{"compound": "Mn2PtPd", "space_group": "Pmmm", "method": "OFR2", "remark": "not the ground state", "net spin moment [μ_B/atom]": 2.21}
{"compound": "Cu2FeAlO4", "space_group": "P-3m1", "system": "(11-20) facet, 4.2 Å film", "method": "DFT-r2SCAN", "remark": "doubtful: the cell's symmetry or starting geometry may have kept it from a lower structure", "net spin moment [μ_B/atom]": 0.54}
{"compound": "Co2PtNi4", "space_group": "Imm2", "system": "(100) surface, 3.8 Å film", "method": "BEEF-vdW", "net spin moment [μ_B/atom]": 1.03}
{"compound": "VHf2Se4S2", "space_group": "C2/m", "method": "DFT (LDA)", "net spin moment [μ_B/atom]": 0.12}
{"compound": "LaCu2F6", "space_group": "C2/m", "method": "WC", "net spin moment [μ_B/atom]": 0.11}
{"compound": "Cr2Co2Ni3Pt", "space_group": "Fmmm", "method": "DFT-PBEsol", "remark": "doubtful", "net spin moment [μ_B/atom]": 0.28}
{"compound": "Nb2VC2", "system": "(001) film, about 11 Å thick (on the ordered crystal's own axes), with Cr for the outermost V", "method": "DFT-HSE06", "net spin moment [μ_B/atom]": 0.35}
{"compound": "WIrCo2", "system": "thin (010)-oriented layer, about 9 Å thick ({10-10} on the underlying hexagonal axes), with Ru for the outermost Ir", "method": "DFT-PBEsol", "net spin moment [μ_B/atom]": 0.22}
{"compound": "MnAgIn2Se3S", "space_group": "Cm", "method": "DFT-PBEsol", "net spin moment [μ_B/atom]": 0.53}
{"compound": "NbFeNi2", "space_group": "I4/mmm", "system": "(100) facet, 9.0 Å film", "method": "optB86b-vdW", "net spin moment [μ_B/atom]": 0.37}
{"compound": "Ti3In2", "space_group": "R-3m", "system": "(0001) surface, 4.9 Å film", "method": "DFT-PBEsol", "net spin moment [μ_B/atom]": 0.42}
{"compound": "Ga7FeN", "space_group": "I4mm", "method": "DFT-r2SCAN", "net spin moment [μ_B/atom]": 0.34}